First-principles data

With r2SCAN meta-GGA, we obtain for Ni on In's site in InAl3As4 (P-43m) (an ordered alloy) a Ni–As nearest-neighbour bond length for charge 0 of 2.38 Å, a Ni off-site displacement, q = 0 of 0.01 Å, a Ni–As nearest-neighbour bond length for charge -1 of 2.37 Å, a Ni off-site displacement, q = -1 of 0.13 Å, a Ni–As nearest-neighbour bond length for charge -2 of 2.35 Å and a Ni off-site displacement, q = -2 of 0.01 Å.